Calculations on cubic gallium orthovanadate (GaVO4) (F-43m, #216) with r2SCAN yield a V/N of 22 Å3/atom. Calculations on LaCu2Ga8 (I4/mmm) with r2SCAN yield a V/N of 18 Å3/atom. With r2SCAN, we obtain for monoclinic Bi2O(SeO4)2 (C2/m, #12) a V/N of 16 Å3/atom. With r2SCAN, we obtain for trigonal Ca7Si16O39 (P-3, #147) a V/N of 15 Å3/atom.